GeTe [P63mc], gap: HSE06, wavelength: 589, thickness: 500
functional: r2SCAN
computed Kane energy of the transition across the least direct gap: 0.15 eV

TlLuO2 (thallium lutetium oxide) [R-3m]
functional: r2SCAN
computed Kane energy of the transition across the least direct gap: 1.42 eV